First-principles data

Within HSE, Sn5In2Zn5N12 (Pc, monoclinic) is found to have a computed band gap of 1.23 eV.
Within r²SCAN, Sn(PO4)(OH)·H2O (101) (P21/c, monoclinic) is found to have a surface energy of 0.31 J/m2.
Within r²SCAN, Zn4Ni8Ca (I4/mmm, tetragonal) is found to have a net moment of 0.00 μB/atom.
Within r2SCAN+rVV10, Sc2GeSe4 (Fd-3m, cubic) (without spin polarization) is found to have an energy of formation of -1.39 eV/atom.
Within HSE, Cd8GeSi3O16 (C222, orthorhombic) is found to have a computed band gap with spin-orbit coupling of 3.07 eV, a density of 6.08 g/cm³ and an energy above competing phases of 11 meV/atom.
ordered NiGa0.5Al0.5 (P4/mmm, tetragonal) was studied in GGA-PBEsol, where its net moment equals 0.00 μB/atom.
Within r²SCAN, CuRu7 (0001) (P-3m1, trigonal) is found to have a work function of 4.55 eV.
Within the study of doping limits (r2SCAN, against HSE06's band edges), MgLiNaSiTe4 (Pc, monoclinic) is found to have a p-type doping limit above the valence-band top of 0.65 eV, a n-type doping limit below the conduction-band bottom of 1.02 eV and a lower doping limit of 0.65 eV.
GaSr3LiAs2S2 (P2/m, monoclinic) was studied in HSE, where its computed least direct gap equals 1.20 eV and its computed band gap with spin-orbit coupling equals 1.15 eV.
Ti7LuN8 (Fm-3m, cubic) was studied in r²SCAN, where its energy of formation equals -1.90 eV/atom.
Within r²SCAN, gadolinium diboride (P6/mmm, hexagonal) is found to have a volume of 12.4 Å³/atom.
Within vdW-DF3-opt2, tungsten sulfoselenide (Pnnm, orthorhombic) is found to have a density of 8.51 g/cm³ and an energy above competing phases of -1 meV/atom.
Al18AsN17 (I-42d, tetragonal) was studied in r²SCAN, where its volume equals 10.9 Å³/atom.
Within r²SCAN, the (10-10) surface of ScHfN2 (P63/mmc) is found to have a work function of 3.43 eV.
Bi2La2Ba2Sb (R-3m, rhombohedral) was studied in r2SCAN+rVV10 (remark: the magnetic order is undecided), where its net moment equals 0.14 μB/atom.
Hg5Zr11N7 (R3m) was studied in r²SCAN, where its density equals 9.43 g/cm³, its energy above competing phases equals 35 meV/atom, its cohesive energy equals 5.55 eV/atom and its states at Fermi level equals 0.39 per eV per atom.
RbK2SnBS5 (Cm) was studied in r2SCAN+rVV10, where its net moment equals 0.00 μB/atom.
Within r²SCAN, the (11-20) surface of Cd4ZnS5 (R3m) is found to have an ionization energy of 6.23 eV.
The (001) surface of TiWAs4 (C2/m) (sites: 1) was studied in RPA, on RPBE's structures, where its adsorption energy of H in the RPA equals 0.03 eV.
SnCo2Sb (P-6m2, hexagonal) was studied in r²SCAN, where its bulk modulus equals 115 GPa.
The (10-11) surface of Co20TaSe42 (R-3) (no spin) was studied in r2SCAN+rVV10, where its surface energy equals 0.83 J/m2.
The (10-14) surface of Pt2SbP7F24 (R3m) was studied in r2SCAN+rVV10, where its surface energy equals 0.13 J/m2.
RuOF2 (Cmmm, orthorhombic) was studied in r²SCAN, where its energy of formation equals -1.62 eV/atom.
Within r²SCAN, Hf3Si4AsTe (Cmcm) is found to have a density of 8.65 g/cm³, an energy above competing phases of 28 meV/atom and a states at Fermi level of 0.21 per eV per atom.
Within r2SCAN+rVV10, BePb26S27 (P3m1, trigonal) is found to have a net moment of 0.00 μB/atom.
OsGaPdAsTe2 (P21/c, monoclinic) was studied in rev-vdW-DF2, where its volume equals 20.7 Å³/atom.
orthorhombic BiSbSe3 (Pnma, orthorhombic) (scheme: MBD-FI, parts: layers) was studied in HSE06+MBD-FI (on r2SCAN+D4's structures), where its exfoliation energy in HSE06+MBD-FI equals 16.2 meV/Å².
Hf5TlPbB8 (P3m1) was studied in r²SCAN, where its energy of formation equals -0.83 eV/atom.
C11b niobium disilicide (110) (slab: large) was studied in r²SCAN, where its adsorption energy of F by r2SCAN equals -1.71 eV.
Within r²SCAN, the (10-11) surface of Cu2SiSe3 (P31) (remark: may be polar) is found to have a surface energy of 0.41 J/m2.
Within r²SCAN, ordered Hf0.5Zr0.5O2 (210) (Pban, orthorhombic) is found to have a surface energy of 1.55 J/m2.
GaRu2P (P21, monoclinic) was studied in r2SCAN+rVV10, where its shear modulus equals 94 GPa and its Young's modulus equals 243 GPa.